First-principles data

1. GeSi7 (space group Amm2), +1% biaxial strain in (100), no Poisson relaxation: optB86b-vdW electron effective mass m* 0.31 m_e
2. InScSe3 (space group P6_3/mmc): DFT (PBEsol) elastic stiffness constant C44 21.86 GPa, ν_H 0.394
3. Si3P4 (space group P6_3/m): DFT (PBE) V/N 21.8 Å^3/atom
4. TiSi2O6 (space group C2), ε = -3.6% along [010], all other strain components zero: DFT (PBE) (remark: doubtful) electron effective mass m* 7.09 m_e
5. Hf2ZrCrC4 (space group C2/m): DFT (PBE) V/N 11.8 Å^3/atom
6. Ti4Fe2O (space group C2/m), (001) in-plane biaxial strain of +1.5%: DFT (r2SCAN) (remark: doubtful) density of states N(E) averaged over approximately E_F ± 0.2 eV 0.854 states/eV per atom
7. ScIn2AlN4 (space group Cm): DFT (r2SCAN) (remark: doubtful: it includes the strain energy of another functional's geometry) E_form -0.86 eV atom⁻¹
8. PbCd2Se3 (space group P-3m1): PET-MAD-S 1.6 (machine-learned potential) lowest ω_opt(Γ) (< 0 if imaginary) 46.37 cm^-1